PBEsol ΔSCF on r²SCAN+rVV10 geometries run on hydroxylated α-cristobalite SiO2(101) (single silanols, 4.9 OH/nm²), C atom (in a molecule with no bond to the surface; bonded to 2 H and 2 C) of intact adsorbed Si(nPr)(OMe)3, adsorption density 0.61 nm⁻² (remark: its lab check passed, but had no case like this) finished: E_B(C 1s) (adsorbate-free surface E_vac = 0, calibrated to one experimental line) = 291.23 eV
r²SCAN ΔSCF on r²SCAN+rVV10 geometries run on OH-terminated m-ZrO2(001) (7.5 bridging OH nm⁻²), C atom (in C7H12HfNO; bonded to 3 H and N; one of 2 alike) of the adsorbed product of the step O-Hf(C5H5)(NMe2)2* + H2O → O-Hf(C5H5)(NMe2)(OH)* + HNMe2 (earlier: HfCp(NMe2)3 binds at O-H and loses NMe2 as HNMe2), adsorption density 0.93 nm⁻² (remark: its lab check passed, but had no case like this; the product may have lower forms) finished: E_B(C 1s) (adsorbate-free surface E_vac = 0, calibrated to one experimental line) = 290.27 eV